DFT results

Calculations on RuO4 adsorbed on OH-terminated disordered RuO$_2$ layer on Ru(0001) at 3.8 OH/nm², modelling native ruthenium oxide (slab cell with a surface area of 1.57 nm²) with transition-state theory on rev-vdW-DF2//r2SCAN+rVV10 (remark: not checked against measurements; a structure isn't fully relaxed; includes a rearrangement of the surface; its electronic state is in doubt; one patch of a glass that a learned potential made) yield a Arrhenius activation energy of molecular desorption (250 °C) of 1.61 eV, a log10 of the rate constant of molecular desorption in s⁻¹ (150 °C) of -1.2, a log10 of the rate constant of molecular desorption in s⁻¹ (250 °C) of 2.5, a log10 of the rate constant of molecular desorption in s⁻¹ (350 °C) of 5.0 and a log10 of the rate constant of molecular desorption in s⁻¹ (450 °C) of 6.7.